DFT results

Calculations on a freestanding 1.12 nm (110) film of Mo (Im-3m) (5 atomic layers thick, top surface covered by an ordered nitrogen overlayer at 7.1 atoms nm⁻², T = 300 K, current ∥ [001]) with PBEsol on rescaled r²SCAN geometries (remark: not checked against measurements) yield a G$_{ball}$/W (ΔE$_F$ = -0.2 eV) of 14.9 G₀/nm, a G$_{ball}$/W (ΔE$_F$ = -0.1 eV) of 14.1 G₀/nm, a G$_{ball}$/W (ΔE$_F$ = +0.1 eV) of 12.1 G₀/nm and a G$_{ball}$/W (ΔE$_F$ = +0.2 eV) of 12.8 G₀/nm.
Calculations on a free-standing 4.91 nm thick (111) film of CoSi2 (Fm-3m) (48 atomic layers, both faces Si-terminated and cut 0.77 Å above the next Co layer, 300 K, current along [10-1]) with RPBE on rescaled r²SCAN geometries (remark: not checked against measurements) yield a G$_{ball}$/W (ΔE$_F$ = -0.2 eV) of 51.7 G₀/nm, a G$_{ball}$/W (ΔE$_F$ = -0.1 eV) of 49.0 G₀/nm, a G$_{ball}$/W (ΔE$_F$ = +0.1 eV) of 43.9 G₀/nm and a G$_{ball}$/W (ΔE$_F$ = +0.2 eV) of 41.2 G₀/nm.
With PBEsol + non-self-consistent spin-orbit coupling on rescaled r²SCAN geometries, we obtain for a freestanding 0.67 nm (111) film of Ir (Fm-3m) (3 atomic layers thick, top surface covered by an ordered fluorine overlayer at 7.8 atoms nm⁻², T = 300 K, current ∥ [1-21]) (remark: not checked against measurements) a ballistic-limit G/W of 13.8 G₀/nm, a specific ballistic conductance G$_b$/A of 1.61 ×10¹⁵ S/m², a per-area ballistic conductance ratio (G/A)/(G/A)_bulk of 0.839, a conductivity relative to bulk at the same constant relaxation time of 0.584 and a fraction of the adsorbate-free film's ballistic conductance along the same lattice direction of 0.814.